DFT results

When Cd3Be2Se4Te (R3m) (+3% uniaxial strain along [0001]) is calculated with hybrid DFT (HSE06), the calculated Eg^dir is 0.568 eV, the energy difference ΔE with respect to the unstrained lattice is 6.735 meV/atom and the applied uniaxial stress (σ > 0 for tension) is 2.897 GPa.